monoclinic Pb2ScOsO6 (C2/m), (1 0 0) face
functional: r2SCAN
surface energy σ: 0.92 J/m2

monoclinic YInW2N6 (C2/c)
functional: r2SCAN
formation energy from the elements: -0.67 eV/atom

orthorhombic Sr2Sc2O5 (Pmma), spin polarisation off
functional: r2SCAN
atomic volume: 14.4 Å3/atom

hexagonal NbWFe4 (P6_3mc), (11-21) face
functional: PBEsol
surface energy σ: 3.46 J/m2

monoclinic Mo2CoNiPt3 (P2_1/m)
functional: r2SCAN
remark: the magnetic order is undecided
maximum local moment m_max: 1.65 μ_B
volume magnetization μ0M: 0.14 T
magnitude of the spin polarisation of the Fermi-level density of states: 11 %
magnetic energy difference ΔE = E_other − EFM (lowest-energy other order): 1 meV per magnetic atom

tetragonal FeRu3Al2 (P4/mmm)
functional: r2SCAN
shear modulus G: 126 GPa
Young's modulus: 318 GPa

MgTe (P63/mmc)
functional: an optimally tuned hybrid (PBE-based)
optimally tuned αSR: 39.7 %
position variance ⟨r²⟩ − ⟨r⟩² of the tuning Wannier function: 2.96 Å²

NbRuS4 (C2/m)
functional: r2SCAN+rVV10
formation energy from the elements: -0.91 eV/atom